Calculated properties

compound & space group & system & experimental value & method & remark & result \\
\hline
hexagonal Sr$_3$Nb$_3$Mo$_4$S$_{14}$F$_3$ & P-6 & temperature: 300 & - & Boltzmann equation in the hybrid HSE06 & - & HSE06-BTE ⟨κ$_l$⟩ at 300 K 2.49 W/mK; phonon thermal conductivity κ$_{ph}$ at 300 K in the direction of poorest heat conduction, calculated with HSE06 0.18 W/mK; lattice thermal conductivity anisotropy κ$_{max}$/κ$_{min}$ at 300 K (HSE06) 19.7; HSE06 average phonon linewidth-to-frequency ratio at 300 K 3.7 %; fractional contribution of the wave-like channel to κ$_{ph}$ at T = 300 K (BTE, HSE06 force constants) 14.20 % \\
γ′-vanadium pentoxide & - & temperature: 300 & V2O5 (Pmmn): thermal conductivity 4.4 W/(m K) (298 K) & Boltzmann equation in the hybrid HSE06 & relaxed again to an a axis 9% longer than its try's & HSE06-BTE ⟨κ$_l$⟩ at 300 K 1.48 W/mK; lowest directional lattice thermal conductivity at 300 K from the Boltzmann transport equation with HSE06 0.90 W/mK; max-to-min anisotropy ratio of the phonon thermal conductivity at 300 K from HSE06 BTE calculations 2.73; phonon ⟨Γ/ω⟩ at 300 K (HSE06, BTE) 6.80 %; fractional contribution of the wave-like channel to κ$_{ph}$ at T = 300 K (BTE, HSE06 force constants) 42.41 % \\
Cu3In2GaO6 & C2/m & temperature: 300, grain: 50 & - & Boltzmann equation in the hybrid HSE06 & - & HSE06-BTE ⟨κ$_l$⟩ at 300 K 22.38 W/mK; lowest directional lattice thermal conductivity at 300 K from the Boltzmann transport equation with HSE06 15.84 W/mK; max-to-min anisotropy ratio of the phonon thermal conductivity at 300 K from HSE06 BTE calculations 2.24; phonon ⟨Γ/ω⟩ at 300 K (HSE06, BTE) 1.33 %; fractional contribution of the wave-like channel to κ$_{ph}$ at T = 300 K (BTE, HSE06 force constants) 1.45 %; HSE06 mean lattice thermal conductivity κ$_{lat}$ at 300 K including boundary scattering in 50 nm grains 6.8 W/mK \\
wurtzite BeO & P63mc & temperature: 300 & thermal conductivity 250 W/(m K) (wurtzite, ceramic) & Boltzmann equation in the hybrid HSE06 & - & HSE06-BTE ⟨κ$_l$⟩ at 300 K 388.94 W/mK; lowest directional lattice thermal conductivity at 300 K from the Boltzmann transport equation with HSE06 386.29 W/mK; max-to-min anisotropy ratio of the phonon thermal conductivity at 300 K from HSE06 BTE calculations 1.01; phonon ⟨Γ/ω⟩ at 300 K (HSE06, BTE) 0.17 %; fractional contribution of the wave-like channel to κ$_{ph}$ at T = 300 K (BTE, HSE06 force constants) 0.03 % \\
trigonal LiAlGe$_2$Si$_5$As$_2$ & P3m1 & temperature: 300 & - & Boltzmann equation in the hybrid HSE06 & - & HSE06-BTE ⟨κ$_l$⟩ at 300 K 24.47 W/mK; phonon thermal conductivity κ$_{ph}$ at 300 K in the direction of poorest heat conduction, calculated with HSE06 3.57 W/mK; lattice thermal conductivity anisotropy κ$_{max}$/κ$_{min}$ at 300 K (HSE06) 9.8; HSE06 average phonon linewidth-to-frequency ratio at 300 K 0.6 %; fractional contribution of the wave-like channel to κ$_{ph}$ at T = 300 K (BTE, HSE06 force constants) 0.48 % \\
orthorhombic Mg$_2$AsN$_3$ & Cmc2$_1$ & temperature: 300 & - & Boltzmann equation in the hybrid HSE06 & - & HSE06-BTE ⟨κ$_l$⟩ at 300 K 44.23 W/mK; phonon thermal conductivity κ$_{ph}$ at 300 K in the direction of poorest heat conduction, calculated with HSE06 39.4 W/mK; max-to-min anisotropy ratio of the phonon thermal conductivity at 300 K from HSE06 BTE calculations 1.30; phonon ⟨Γ/ω⟩ at 300 K (HSE06, BTE) 0.62 %; fractional contribution of the wave-like channel to κ$_{ph}$ at T = 300 K (BTE, HSE06 force constants) 0.66 % \\
trigonal Al$_2$WSiON$_4$ & P3m1 & temperature: 300 & - & Boltzmann equation in the hybrid HSE06+D3 & - & HSE06-BTE ⟨κ$_l$⟩ at 300 K 153.59 W/mK; lowest directional lattice thermal conductivity at 300 K from the Boltzmann transport equation with HSE06 7.35 W/mK; max-to-min anisotropy ratio of the phonon thermal conductivity at 300 K from HSE06 BTE calculations 30.86; phonon ⟨Γ/ω⟩ at 300 K (HSE06, BTE) 0.21 %; fractional contribution of the wave-like channel to κ$_{ph}$ at T = 300 K (BTE, HSE06 force constants) 0.04 % \\
monoclinic Zn$_3$HfNbN$_5$ & P2$_1$ & temperature: 300 & - & Boltzmann equation in the hybrid HSE06 & - & HSE06-BTE ⟨κ$_l$⟩ at 300 K 14.67 W/mK; phonon thermal conductivity κ$_{ph}$ at 300 K in the direction of poorest heat conduction, calculated with HSE06 12.9 W/mK; max-to-min anisotropy ratio of the phonon thermal conductivity at 300 K from HSE06 BTE calculations 1.24; phonon ⟨Γ/ω⟩ at 300 K (HSE06, BTE) 1.11 %; fractional contribution of the wave-like channel to κ$_{ph}$ at T = 300 K (BTE, HSE06 force constants) 1.73 % \\
monoclinic tristrontium magnesium disilicate & C2/c & temperature: 300 & - & Boltzmann equation in the hybrid HSE06 & - & HSE06-BTE ⟨κ$_l$⟩ at 300 K 1.73 W/mK; lowest directional lattice thermal conductivity at 300 K from the Boltzmann transport equation with HSE06 1.63 W/mK; max-to-min anisotropy ratio of the phonon thermal conductivity at 300 K from HSE06 BTE calculations 1.19; phonon ⟨Γ/ω⟩ at 300 K (HSE06, BTE) 4.37 %; fractional contribution of the wave-like channel to κ$_{ph}$ at T = 300 K (BTE, HSE06 force constants) 33.82 % \\
monoclinic SiB$_4$O$_8$ & C2 & temperature: 300 & - & Boltzmann equation in the hybrid HSE06 & - & HSE06-BTE ⟨κ$_l$⟩ at 300 K 62.05 W/mK; lowest directional lattice thermal conductivity at 300 K from the Boltzmann transport equation with HSE06 48.74 W/mK; max-to-min anisotropy ratio of the phonon thermal conductivity at 300 K from HSE06 BTE calculations 1.67; phonon ⟨Γ/ω⟩ at 300 K (HSE06, BTE) 0.40 %; fractional contribution of the wave-like channel to κ$_{ph}$ at T = 300 K (BTE, HSE06 force constants) 0.28 % \\
post-perovskite CaPtO$_3$ & - & temperature: 300 & - & Boltzmann equation in the hybrid HSE06 & - & HSE06-BTE ⟨κ$_l$⟩ at 300 K 26.79 W/mK; phonon thermal conductivity κ$_{ph}$ at 300 K in the direction of poorest heat conduction, calculated with HSE06 11.51 W/mK; lattice thermal conductivity anisotropy κ$_{max}$/κ$_{min}$ at 300 K (HSE06) 4; HSE06 average phonon linewidth-to-frequency ratio at 300 K 0.8 %; fractional contribution of the wave-like channel to κ$_{ph}$ at T = 300 K (BTE, HSE06 force constants) 0.74 % \\
hexagonal ZnWN$_2$ & P6$_3$mc & temperature: 300 & - & Boltzmann equation in the hybrid HSE06 & - & HSE06-BTE ⟨κ$_l$⟩ at 300 K 29.58 W/mK; lowest directional lattice thermal conductivity at 300 K from the Boltzmann transport equation with HSE06 14.45 W/mK; max-to-min anisotropy ratio of the phonon thermal conductivity at 300 K from HSE06 BTE calculations 2.57; phonon ⟨Γ/ω⟩ at 300 K (HSE06, BTE) 1.01 %; fractional contribution of the wave-like channel to κ$_{ph}$ at T = 300 K (BTE, HSE06 force constants) 0.39 % \\